Task: estimate the hybrid DFT (HSE06) result for Ta2O4(TeO3) [C2].
Answer: theoretical energy gap 4.13 eV

Q: What does r2SCAN+rVV10 give for Sr$_{4}$As$_{2}$O [I4/mmm, No. 139]?
A: The lowest optical phonon frequency at Γ is 61 1/cm, the frequency of the highest optical mode at the Γ point (LO–TO splitting included) is 404 1/cm and the mean wavenumber of the polar vibrational modes is 72 1/cm.

Task: estimate the DFT (r2SCAN) result for InZnCsTe$_{3}$ [Amm2, No. 38].
Answer: magnetic moment per atom 0.00 μB per atom

Task: estimate the hybrid DFT (HSE06) result for NbOCl$_{3}$·H$_{2}$O [P2$_{1}$/m, No. 11].
Answer: theoretical energy gap 4.20 eV

Q: What does r2SCAN, of the electrons alone, at long wavelengths give for OsTeS [P213]?
A: The refractive index is 3.910 and the birefringence is 0.000.

Task: estimate the r2SCAN+rVV10 result for GdSbO$_{2}$Br$_{2}$ [P4mm, No. 99].
Answer: volume 19.6 Å³ per atom

Task: estimate the r2SCAN+rVV10 result for defect chalcopyrite Ga$_{2}$ZnTe$_{4}$ [I-4, No. 82].
Answer: conduction-band density of states effective mass 0.40 m0, minimum directional electron effective mass 0.33 m0, maximum directional electron effective mass 0.45 m0, splitting between the lowest and next conduction bands at the conduction band minimum 0.07 eV, hole density-of-states effective mass 1.28 m0 and lowest hole effective mass in any crystal direction 0.48 m0

Task: estimate the r2SCAN, of the electrons alone, at long wavelengths result for orthorhombic TlI.
Answer: birefringence 0.116 and refractive index 2.527
When it is measured, the refractive index is 2.78 (at 589 nm, 298 K).